First-principles data

Within r2SCAN+SOC, Ta3Nb5Au2 [Amm2] is found to have a density of states within about 0.4 eV of the Fermi energy of 0.927 states/eV per atom.

BaCaSi4 [C222_1] was studied in rMGGAC, where its density of states within about 0.4 eV of the Fermi energy equals 0.120 states/eV per atom.

Zr2Si2TeSe [P4mm] was studied in DFT-PBEsol, where its density of states within about 0.4 eV of the Fermi energy equals 0.180 states/eV per atom.

Within rSCAN, ScVF6 [Fm-3m] (remark: doubtful: the run may have ended in a false, metastable or unconverged electronic or spin state) is found to have a density of states within about 0.4 eV of the Fermi energy of 0.499 states/eV per atom.

Pt2B [I4/mcm] (in the Co2B lattice) was studied in PBEsol+SOC, where its density of states within about 0.4 eV of the Fermi energy equals 0.324 states/eV per atom.

Within DFT-PBEsol, In5Ge [P2/m] is found to have a density of states within about 0.4 eV of the Fermi energy of 0.448 states/eV per atom.

Within DFT-PBEsol, Mg4Hg3O7 [I4/mmm] is found to have a density of states within about 0.4 eV of the Fermi energy of 0.081 states/eV per atom, a G_VRH of 28.93 GPa, an E_VRH of 80.35 GPa, an elastic stiffness coefficient c11 of 240.0 GPa, an elastic stiffness coefficient c12 of 115.5 GPa and an elastic stiffness coefficient c13 of 76.28 GPa.

Ta3Ge2Sn [P3m1] was studied in HLE17, where its density of states within about 0.4 eV of the Fermi energy equals 0.711 states/eV per atom.

fluorite-type LaH2 [Fm-3m] was studied in LAK, where its density of states within about 0.4 eV of the Fermi energy equals 0.297 states/eV per atom.

Within BEEF-vdW, Nb3Fe [C2/m] is found to have a density of states within about 0.4 eV of the Fermi energy of 0.951 states/eV per atom, a spin polarisation in the vicinity of the Fermi level of 12.85 % and a maximum atom-resolved spin moment of 1.117 μ_B.

Within PBEsol+U+SOC, Ba3CaMg2 [P4/mmm] is found to have a density of states within about 0.4 eV of the Fermi energy of 1.157 states/eV per atom.

Co2PtNiAlSi [I212121] (-0.5% biaxial strain in the (100) plane) was studied in LAK, where its density of states within about 0.4 eV of the Fermi energy equals 0.752 states/eV per atom.

Within DFT (LDA), SrPb5Si2Cl4 [C2/m] is found to have a density of states within about 0.4 eV of the Fermi energy of 0.230 states/eV per atom.

Within DFT-HSE06, Cu3Rh [Immm] is found to have a density of states within about 0.4 eV of the Fermi energy of 0.402 states/eV per atom.

Within AM05, MnIn2 [P4/mmm] is found to have a density of states within about 0.4 eV of the Fermi energy of 0.754 states/eV per atom, a spin polarisation in the vicinity of the Fermi level of -28.26 % and a maximum atom-resolved spin moment of 3.038 μ_B.

Within DFT-HSE06, MnFeInGa [Pmmm] is found to have a density of states within about 0.4 eV of the Fermi energy of 0.290 states/eV per atom, a spin polarisation in the vicinity of the Fermi level of -4.81 % and a maximum atom-resolved spin moment of 4.183 μ_B.